Calculated properties

Task: estimate the r²SCAN result for a defect pair of substitutional tantalum on the hafnium site and substitutional carbon on the oxygen site in ordered Hf0.5Zr0.5O2 (Pc, No. 7) (polar orthorhombic phase, Hf and Zr in alternate (001) planes, charge +3, at a 3-fold site of O, C1 symmetry, atom: the defect's C, with 2 O, 1 Ta and 1 Hf as neighbours).
Answer: single-atom (Einstein) wavenumber (stiffest axis, with all other atoms held) 899 cm-1, single-atom (Einstein) wavenumber (middle axis, with all other atoms held) 605 cm-1 and single-atom (Einstein) wavenumber (softest axis, with all other atoms held) 539 cm-1